DFT results

CdBe2Te3 (space group No. 9)
functional: AMSET without the carriers' screening of phonons (r²SCAN's bands fitted to HSE06's, with spin-orbit coupling)
Fröhlich scattering fraction for holes in the impurity-free crystal at 900 K: 94 %
ratio of the maximum p-type power factor along the best axis to the worst-axis power factor at the same carrier concentration (AMSET, 900 K): 1.2
p-type PF_max (AMSET, best axis, 900 K): 17.3 μW/(cm K²)
p-type conductivity at p = 10¹⁹ cm⁻³ and 900 K (AMSET): 31 S/cm
hole drift mobility μ computed using AMSET at a carrier density of 10¹⁹ cm⁻³ and 900 K: 19 cm2/V·s

o-triiron boride
functional: DFT-r2SCAN
shear modulus: 107 GPa
E: 274 GPa
measured: Fe3B (amorphous): Young's modulus = 175.5 GPa (293 K)